compound, system, functional, remark, molecular adsorption energy (negative if bound) [eV]
Ru(0001) with a (2×2) overlayer of 0.25 ML O in hcp hollow sites, "MoF6 adsorbed, slab cell with a surface area of 1.01 nm²", r2SCAN+rVV10, not checked against measurements, -1.28
"Mo (110), bare", "tricarbonyl(cycloheptatriene)molybdenum adsorbed on a full inhibitor layer of (dimethylamino)trimethylsilane (bound by SiMe3(NMe2) → SiC5H14N* + ½ H2; 2.0 per nm²), less one molecule per cell,, slab cell with a surface area of 1.54 nm²", r2SCAN+rVV10, not checked against measurements; the adsorbed molecule has taken so much charge that it has all but reacted, -5.81
"W (110), bare", "MoCl5 adsorbed on a full inhibitor layer of acetic acid (bound by AcOH → C2H3O2* + ½ H2; 7.4 per nm²), slab cell with a surface area of 1.48 nm²", rev-vdW-DF2//r2SCAN+rVV10, "not checked against measurements; the adsorbed precursor is ionized, so this holds only at about one per cell", -1.46
non-crystalline Al2O3 with 7.2 surface OH groups per square nanometer, "Mo(CO)6 adsorbed on a full inhibitor layer of butylphosphonic acid (bound by BuPO3H2 + OH* → PC4H10O3* + H2O; 5.4 per nm²), slab cell with a surface area of 1.11 nm²", optB88-vdW//r2SCAN+rVV10, not checked against measurements; one patch of a glass that a learned potential made; the reference layer relaxed to a lower form; the slab has a lower form, -0.64